Simulation summary

gas-phase CO⁺ formation via e⁻ + Cr(C2H4)(CO)4 → Cr(C2H4)(CO)3 + CO⁺ + 2e⁻ by ωB97M-V//ωB97X-D3(BJ) (remark: not checked against measurements) → thermodynamic energy threshold E_thr at 0 K 15.72 eV
CHCHCO/Ir(100) adsorption system by r2SCAN+rVV10//rev-vdW-DF2 (remark: the same calculation in rev-vdW-DF2 missed its lab check) → reaction energy to form it from the gases CH4, H2O and H2 3.06 eV
otherwise H-terminated Si(110), band of the umbrella of SiH3 bonded to Ge (mixed with the umbrella of SiH3 bonded to Si; one mode per cell) at the reacting site after the step Si2H6(g) → SiH3* + SiH3* (at two bonded surface atoms (bare Si and bare Ge)), 1.3 nm² cell by r2SCAN+rVV10 (remark: the product may have lower forms) → band composition (share of the assigned motion) 61 %
Ta(CH3)3Cl2* → Ta(CH2)(CH3)2Cl2* + H* elementary reaction on Si-terminated TaSi2 ((10-12) facet) with an H precoverage of 13.8 per nm², 1.53 nm² cell by r2SCAN+rVV10//rev-vdW-DF2 (remark: the same calculation in rev-vdW-DF2 missed its lab check on clean surfaces' barriers; the surface itself rearranges) → activation energy from the adsorbed reactant 1.89 eV, transition-state energy relative to the gas-phase reactant 1.27 eV
cubic diamond (C), B_C–C_i center, in its lowest form at each charge by HSE06 hybrid DFT → minimum principal component of the elastic dipole tensor for q = 0 (positive = expansive) 13.9 eV, intermediate eigenvalue of the elastic dipole tensor in charge state 0 (positive for lattice expansion) 21.7 eV, largest eigenvalue of the defect force-dipole tensor at charge 0 (positive when the defect expands the lattice) 63.6 eV
beta-Ga2O3 (space group C2/m), Al on Ga's site next to a vacancy of O, on the Ga site with 6 O neighbours at a mean 2.00 Å and the O site with 4 Ga neighbours at a mean 2.01 Å, net spin 0 μB at charge +2 and 1 μB at charge +1, in a metastable form at charge +1 by HISS (remark: one charge is never the lowest (negative U); it has rearranged away from the named sites; the pair isn't bound at some charges; such values missed their lab check) → lattice relaxation energy in charge state +2, starting from the relaxed structure of charge state +1 1.29 eV, mean number of phonons emitted (Huang–Rhys factor) on relaxing in charge state +2 from the charge +1 geometry 37, effective phonon energy ħΩ in charge state +2, along the +2/+1 configuration coordinate 30 meV, effective phonon energy ħΩ in charge state +1, along the +2/+1 configuration coordinate 26 meV
HfO2 on Si(001), O atom (bonded to 3 Hf at 2.00 to 2.12 Å; 2.6 Å from the defect's centre; 3.8 Å into the amorphous HfO2 from the interface) at an O vacancy (charge 0; 3.2 Å into the amorphous HfO2 from the interface) in a stack by HSE06 ΔSCF (remark: atoms' shifts narrowly missed their lab check; one small model of the interface) → ΔE_B(O 1s) referenced to the average line position inside the a-HfO2 layer without the defect 0.33 eV
a-InGaZnO4 surface at a coverage of 6.9 OH/nm², band of the Hf-Cl stretch of Cl bonded to Hf (one mode per cell) at the reacting site after the step O-H* + O-HfCl3* → (O)2HfCl2* + HCl (earlier: HfCl4 binds at O-H and loses Cl as HCl), 1.2 nm² cell by DFT (PBEsol) (remark: such values missed their lab check in r2SCAN+rVV10; one small patch, and a learned potential made the glass; the product may have lower forms; less sure, as it couples to atoms that were held) → harmonic frequency ω 339 cm-1
amorphous In-Zn oxide (In:Zn = 1:3), O atom (bonded to 1 In and 3 Zn; 3.19 Å from the defect) at an O vacancy (charge +2; the missing O was bonded to 1 In and 3 Zn; nearest metals Zn at 2.2 Å, Zn at 2.2 Å, In at 2.6 Å, Zn at 2.6 Å and Zn at 3.5 Å) by LAK on r2SCAN geometries (remark: such values missed their lab check; a learned potential made the glass) → C_Q(¹⁷O) -3.36 MHz
post-reaction complex of the ligand exchange WH(O)F3 + SiH4 → WH2(O)F2 + SiH3F in the gas phase, singlet by ωB97X-D3(BJ) → interatomic distance R(W-F) for the bond cleaved during the reaction 2.51 Å, MBO(W–F) for the bond broken during the reaction 0.12, interatomic distance R(Si-H) for the bond cleaved during the reaction 3.35 Å, MBO(Si–H) for the bond broken during the reaction 0.00, r_W–H (bond formed during the reaction) 1.70 Å, MBO of the W–H bond that forms in the reaction 0.95
reaction Mo((CH3)3CN)2Cl2* → Mo(CH3C(CH2)(CH3)N)((CH3)3CN)Cl2* + H* on Mo(110) precovered with 9.1 CO per nm², 1.75 nm² cell by rev-vdW-DF2 (remark: the surface itself rearranges; the layer rearranges into a higher form than its reference, and a lower one may exist) → TS C···H distance (bond cleavage) 1.50 Å, rigid-slab imaginary frequency at the first-order saddle point, given as a positive number 1085 cm-1, total net Bader charge of the adsorbed species in the TS geometry -1.44 e, zero-point energy correction to the forward activation energy -0.18 eV
Cu (space group Fm-3m, cubic), substitutional Ti-F pair (both on Cu sites), 108-site supercell by r2SCAN meta-GGA (remark: this method missed its lab check on indium's pairs in Cu and Ag) → binding energy E_b in the most energetically favorable arrangement identified (positive values indicate attraction) 0.798 eV